Computed values

hybrid DFT (HSE06) predicts that cubic Pd<sub>2</sub>Si [Fm-3m] (remark: doubtful: it includes the strain energy of another functional's geometry) has an energy relative to the P-62m structure of 129.6 meV/atom.

optB86b-vdW predicts that orthorhombic GeLaPtY [Amm2] has a density of states within about 0.2 eV of the Fermi level of 0.535 states/eV per atom and a mean Fermi velocity of 3.085 10⁵ m/s.

PET-OMAD-S (machine-learned potential) predicts that tetragonal Mg<sub>2</sub>Si<sub>2</sub>Y [P4/mmm] has a bulk modulus of 71 GPa.

DFT (r2SCAN) predicts that orthorhombic BeCd<sub>3</sub>Se<sub>2</sub>Te<sub>2</sub> [Cmm2] has a highest zone-centre vibration of the computed cell of 403.2 cm⁻¹ and an energy of mixing from BeCd3Se4 and BeCd3Te4 in the P-43m structure of 18.03 meV/atom.

DFT (PBEsol) gives tetragonal Au<sub>2</sub>NiSi [I4/mmm] a theoretical band gap of 0.00 eV.

DFT (PBEsol) gives rhombohedral AcCsSeTe [R3m] a lowest optical phonon at the zone centre (negative if imaginary) of 48.18 cm⁻¹, a mean electronic relative permittivity of 5.547, a long-wavelength refractive index (mean over directions) of 2.355 and a birefringence (extraordinary less ordinary index) of -0.255.

DD-r2SCANH predicts that tetragonal Ba<sub>2</sub>HfS<sub>2</sub>Se<sub>2</sub> [I4/mmm] has a theoretical band gap of 1.80 eV.

DFT (r2SCAN) predicts that rhombohedral GaIn<sub>3</sub>Mg<sub>2</sub>O<sub>8</sub> [R-3m] (biaxially strained by -3.6% in the (11-20) plane, cell otherwise fixed) has a lowest optical phonon at the zone centre (negative if imaginary) of 82.10 cm⁻¹, a mean electronic relative permittivity of 3.557 and a long-wavelength refractive index (mean over directions) of 1.886.

DFT (r2SCAN) gives orthorhombic Ag<sub>3</sub>Pt<sub>2</sub>Y [Imm2] a resistivity at 300 K of 24.2 μΩ cm.

DFT (PBEsol) gives La2Rh4NiPdB2 [I4/mmm] (-1.5% uniaxial strain along [001]) a lowest optical phonon at the zone centre (negative if imaginary) of 47.09 cm⁻¹.

WC predicts that trigonal Cu<sub>3</sub>P<sub>2</sub>Y [P-3m1] has a theoretical band gap of 0.00 eV.

DFT (r2SCAN) predicts that zinc-blende BeS [F-43m] (under biaxial strain of -0.5% in the (111) plane) has a volume of 14.3 Å³ per atom.

SevenNet-l3i5 (machine-learned potential) predicts that OsSi2 [P4/mmm] has an elastic constant C44 of 47.21 GPa, a Poisson's ratio (Hill average) of 0.341, a longitudinal speed of sound in a polycrystal of 5.132 km/s, a transverse speed of sound in a polycrystal of 2.520 km/s and an elastic Debye temperature of 343.9 K.

DFT (PBEsol) predicts that GaAl2N3 [P3m1] (+1% biaxial strain in the (0001) plane) has an energy relative to the unstrained cell of 2.888 meV/atom and a mean in-plane stress, positive in tension of 4.571 GPa.

PET-MAD-S 1.6+D3(BJ) (machine-learned potential) predicts that monoclinic Ba<sub>2</sub>CaMgSe<sub>4</sub> [P2/m] has an energy of formation of -2.12 eV per atom.

hybrid DFT (HSE06) predicts that YPdAl2 [Cmcm] has a theoretical band gap of 0.00 eV.